DFT results

Formula & Case & Functional & Remark & O 1s binding energy shift without final-state effects, relative to the O average in the defect-free film [eV] & Initial-state O 1s core-level shift (CLS) from the same atom's binding energy in the pristine structure [eV] \\
\hline
amorphous InGaZnO4 of low density (5.53 g/cm³) & O atom (bonded to 2 Ga and 1 Zn; 3.26 Å from the defect) at interstitial H (charge -1; as H on metal; nearest metals Zn at 1.6 Å, Zn at 2.0 Å, Zn at 2.6 Å, Ga at 3.1 Å and Ga at 3.2 Å) & r2SCAN & not checked against measurements; a learned potential made the glass; usually not the lowest form at this charge; without the cell's charged background, about 0.2 eV higher per unit of positive charge; with the core hole its sign may differ & -0.81 & -0.03 \\